DFT results

bilayer of WSiGeN4 (N-Si-N-W-N-Ge-N from the bottom) on WSiGeN4 (N-Ge-N-W-N-Si-N from the bottom) sliding from AbBcBbA BcCaCcB to AbBcBbA CaAbAaC stacking, stacking order: bottom → top, anions: uppercase | HSE06-D3(BJ) on r2SCAN+rVV10 geometries (remark: not checked against measurements) | change in the electrostatic potential step (vacuum above minus below): -304.6 mV | switchable 2D polarization (half the magnitude of the change in the vertical dipole per area): 1.349 pC/m
a bilayer of α-In2Se3-type In2S3 (fourfold side down) on α-In2Se3-type In2S3 (fourfold side up) sliding from AcBbA BcCaB to AcBbA CaAbC stacking, under a vertical pressure of 2 GPa, sites lettered from the bottom, anions in capitals | HSE06-D3(BJ) on r2SCAN+rVV10 geometries (remark: not checked against measurements; a layer's own planes slip at some shifts, so it may keep its form only by symmetry) | change in the electrostatic potential step (vacuum above minus below): -64.8 mV | switchable 2D polarization (half the magnitude of the change in the vertical dipole per area): 0.287 pC/m
parallel bilayer of H-WTe2 on HfS2 sliding from AbC AbA to AbC BcB stacking, stacking notation starts at the bottom, capitals mark anions, common in-plane lattice imposed on the layers | r2SCAN+rVV10 (remark: not checked against measurements; rough, as the gap is nearly or fully closed) | change in the electrostatic potential step (vacuum above minus below): -17.8 mV | switchable 2D polarization (half the magnitude of the change in the vertical dipole per area): 0.079 pC/m | interlayer binding energy (in AbC AbA stacking): 19.33 meV/Å² | sliding barrier (out of AbC AbA stacking): 17.05 meV per unit cell | sliding barrier per area (out of AbC AbA stacking): 1.534 meV/Å² | sliding barrier (out of AbC BcB stacking): 11.32 meV per unit cell
bilayer of MoSiGeN4 (N-Si-N-Mo-N-Ge-N from the bottom) on MoSi2N4 sliding from AbBcBbA BaAcAaB to AbBcBbA CbBaBbC stacking, stacking notation starts at the bottom, capitals mark anions, common in-plane lattice imposed on the layers | HSE06-D3(BJ) on r2SCAN+rVV10 geometries (remark: not checked against measurements) | change in the electrostatic potential step (vacuum above minus below): -0.8 mV | switchable 2D polarization (half the magnitude of the change in the vertical dipole per area): 0.003 pC/m
AbBcBbA BcCaCcB to AbBcBbA CaAbAaC sliding transition of a parallel WSi₂N₄ bilayer, strain: -4% biaxial, stacking order: bottom → top, anions: uppercase | HSE06-D3(BJ) on r2SCAN+rVV10 geometries (remark: not checked against measurements) | change in the electrostatic potential step (vacuum above minus below): -161.7 mV | switchable 2D polarization (half the magnitude of the change in the vertical dipole per area): 0.716 pC/m
bilayer of α-In2Se3-type Ga2Te3 (fourfold side down) sliding from AbBcA BcCaB to AbBcA CaAbC stacking, stacking order: bottom → top, anions: uppercase | rev-vdW-DF2 (remark: not checked against measurements; rough, as the gap is nearly or fully closed; a layer's own planes slip at some shifts, so it may keep its form only by symmetry) | change in the electrostatic potential step (vacuum above minus below): 51.3 mV | switchable 2D polarization (half the magnitude of the change in the vertical dipole per area): 0.227 pC/m
bilayer of WSiGeN4 (N-Si-N-W-N-Ge-N from the bottom) on WSi2N4 sliding from AbBcBbA BcCaCcB to AbBcBbA CaAbAaC stacking, stacking notation starts at the bottom, capitals mark anions, common in-plane lattice imposed on the layers | HSE06-D3(BJ) on r2SCAN+rVV10 geometries (remark: not checked against measurements) | change in the electrostatic potential step (vacuum above minus below): -277.6 mV | switchable 2D polarization (half the magnitude of the change in the vertical dipole per area): 1.229 pC/m
an antiparallel bilayer of MgCl2 sliding from AbC AcB to AbC BaC stacking, sites lettered from the bottom, anions in capitals | r2SCAN+rVV10 (remark: not checked against measurements) | change in the electrostatic potential step (vacuum above minus below): 19.9 mV | switchable 2D polarization (half the magnitude of the change in the vertical dipole per area): 0.088 pC/m | interlayer binding energy: 10.94 meV/Å² | sliding barrier: 9.72 meV per unit cell | sliding barrier per area: 0.860 meV/Å² | peak interlayer shear stress: 209 MPa